Computed values

According to HSE, the orthorhombic CaLa2Pt2PdSn3 (010) surface in #38 (13.1 Å thick layer) has a computed band-gap energy of 0.0 eV.
According to HSE, the (010) surface of MgBeSe2 in Cm (5.8 Å film) has a computed band-gap energy of 3.3 eV.
According to HSE, monoclinic Fr2ZnCdSbAs in #8 has a computed band-gap energy of 0.2 eV.
According to HSE, the (110) surface of tetragonal TiNb intermetallic in #123 (9.7 Å thick layer) has a computed band-gap energy of 0.0 eV.
At the vdW-DF-cx level, the rock-salt indium monoarsenide (110) surface in #225 (16.0 Å thick layer) shows a computed band-gap energy of 0.0 eV. In experiments on bulk InAs (cubic, F-43m), the band gap is 0.36 eV (300 K).
At the HISS level, the (001) surface of Y2RhAl4Ge2 in I4/mmm (9.8 Å film) shows a computed band-gap energy of 0.0 eV.
According to r2SCAN+SOC, Ti2SbTe2 in R-3m has a computed band-gap energy of 0.0 eV.
At the r²SCAN level, monoclinic RhAu3Cu4 intermetallic in #12 shows a computed band-gap energy of 0.0 eV.
At the r2SCANh level, rhombohedral Ge2O3 in #148 shows a computed band-gap energy of 3.8 eV.
At the mBEEF level, hexagonal Ni3GeSi in #187 shows a computed band-gap energy of 0.0 eV.
At the r²SCAN level, the (100) surface of tetragonal beryllium mercury sulfide (BeHg3S4) in #121 (5.6 Å thick layer) shows a computed band-gap energy of 1.3 eV.
According to r²SCAN, a slab model of the (001) surface of Ti5WRu6 intermetallic (t_film ≈ 13 Å, surface ∥ parent {110}_cubic, outermost Ru → Ir) has a computed band-gap energy of 0.0 eV.
At the HSE level, the (100) surface of FrK2CrO4 in I-42m (9.6 Å film) shows a computed band-gap energy of 1.8 eV.
According to HSE, monoclinic lanthanum yttriate in #12 has a computed band-gap energy of 5.5 eV.
According to GGA-PBEsol, the rhombohedral YScCS (11-20) surface in #160 (5.3 Å thick layer) (remark: doubtful: the gap is so narrow that the bands may be crossed or inverted) has a computed band-gap energy of 0.1 eV.
According to MS1, InAl4P4As in Imm2 has a computed band-gap energy of 1.6 eV.
According to r2SCAN+SOC, the tetragonal HfZrCN (100) surface in #119 (4.6 Å thick layer) has a computed band-gap energy of 0.0 eV.
According to r²SCAN, orthorhombic Fe9Mo3Co2 intermetallic in #38 (remark: doubtful) has a computed band-gap energy of 0.0 eV.
At the r²SCAN level, the (101) surface of Ru2PtAl3 in P4/mmm (11.4 Å film) shows a computed band-gap energy of 0.0 eV.
At the HSE level, a (001) film of Ir2RhAl8 (about 11 Å thick (on the ordered crystal's own axes), with Ga for the outermost Al) shows a computed band-gap energy of 0.0 eV.
At the HISS+SOC level, the orthorhombic In3P2Sb (110) surface in #36 (12.7 Å thick layer) shows a computed band-gap energy of 1.8 eV.
At the HSE level, monoclinic In3Ga2AlN3As3 in #8 shows a computed band-gap energy of 0.0 eV.
According to HISS, the (110) surface of W3Mo2Ni in Amm2 (7.8 Å film) has a computed band-gap energy of 0.0 eV.
At the r2SCAN+rVV10 level, rhombohedral silver technetium bromide (Ag2TcBr6) in #148 shows a computed band-gap energy of 0.0 eV.